When In0.5Ga0.5As/AlAs on In0.25Al0.75As(110) is calculated with HSE06 + spin-orbit coupling, the electron barrier from In0.5Ga0.5As into AlAs is 0.544 eV, the hole barrier from In0.5Ga0.5As into AlAs is 0.611 eV, the calculated bandgap of In0.5Ga0.5As is 0.756 eV and the calculated bandgap of AlAs is 1.91 eV.
When the AlAs0.0625P0.9375/Zn0.4375Mg0.5625S heterojunction, (110) orientation, at the in-plane lattice constant of AlAs0.0625P0.9375 is calculated with HSE06 + spin-orbit coupling (remark: this method failed a lab check: barrier for electrons), the electron barrier from AlAs0.0625P0.9375 into Zn0.4375Mg0.5625S is 0.453 eV.
When the Si0.125Ge0.875/Si0.84375Ge0.15625 heterojunction, (001) orientation, at the in-plane lattice constant of Si is calculated with HSE06 + spin-orbit coupling, the electron barrier from Si0.125Ge0.875 into Si0.84375Ge0.15625 is -0.286 eV, the hole barrier from Si0.125Ge0.875 into Si0.84375Ge0.15625 is 0.753 eV, the calculated bandgap of Si0.125Ge0.875 is 0.534 eV and the calculated bandgap of Si0.84375Ge0.15625 is 1.00 eV.
When the In0.5Ga0.5As/In0.4375Al0.5625As0.875Sb0.125 heterojunction, (001) orientation, at the in-plane lattice constant of InP is calculated with HSE06 + spin-orbit coupling, the electron barrier from In0.5Ga0.5As into In0.4375Al0.5625As0.875Sb0.125 is 0.568 eV, the hole barrier from In0.5Ga0.5As into In0.4375Al0.5625As0.875Sb0.125 is 0.108 eV, the calculated bandgap of In0.5Ga0.5As is 0.652 eV and the calculated bandgap of In0.4375Al0.5625As0.875Sb0.125 is 1.33 eV.
When InAs0.9375P0.0625/In0.375Al0.625As on InP(001) is calculated with HSE06 + spin-orbit coupling, the electron barrier from InAs0.9375P0.0625 into In0.375Al0.625As is 0.832 eV, the hole barrier from InAs0.9375P0.0625 into In0.375Al0.625As is 0.391 eV, the calculated bandgap of InAs0.9375P0.0625 is 0.388 eV and the calculated bandgap of In0.375Al0.625As is 1.61 eV.
When the Si0.5Ge0.5/Si0.65625Ge0.34375 heterojunction, (001) orientation, at the in-plane lattice constant of Si0.75Ge0.25 is calculated with HSE06 + spin-orbit coupling, the electron barrier from Si0.5Ge0.5 into Si0.65625Ge0.34375 is -0.0645 eV, the hole barrier from Si0.5Ge0.5 into Si0.65625Ge0.34375 is 0.158 eV, the calculated bandgap of Si0.5Ge0.5 is 0.902 eV and the calculated bandgap of Si0.65625Ge0.34375 is 0.996 eV.
When the GaAs0.0625Sb0.9375/AlAs0.5Sb0.5 heterojunction, (001) orientation, at the in-plane lattice constant of GaSb is calculated with HSE06 + spin-orbit coupling, the electron barrier from GaAs0.0625Sb0.9375 into AlAs0.5Sb0.5 is 0.221 eV, the hole barrier from GaAs0.0625Sb0.9375 into AlAs0.5Sb0.5 is 0.599 eV, the calculated bandgap of GaAs0.0625Sb0.9375 is 0.500 eV and the calculated bandgap of AlAs0.5Sb0.5 is 1.32 eV.
When the NaSbO3/BiAlO3 heterojunction, (001) orientation, at the in-plane lattice constant of NdGaO3 is calculated with a dielectric-dependent hybrid + spin-orbit coupling (remark: this method failed a lab check: barrier for electrons), the electron barrier from NaSbO3 into BiAlO3 is 0.580 eV.